| Formula | Symmetry | Functional | ΔE_f [eV atom⁻¹] |
|---|---|---|---|
| Ca₃Mn₂O₁₂Si₃ | #88 | r2SCAN+U | -3.03 |